Simulation summary

monoclinic zirconium oxide, substitutional Ir impurity at the Zr site, charge +3, spin 2, about C1 symmetry, nucleus: O with 1 Ir at 1.94 Å and 3 Zr at 2.31 to 2.76 Å, 1.94 Å from the atom with the most spin / r²SCAN on HSE06 geometries (remark: in a test radical the isotropic part was over 25% off the all-electron value) / a_iso(¹⁷O) -11.3 MHz / anisotropic ¹⁷O hyperfine coupling constant b (A∥ = a + 2b) -5.86 MHz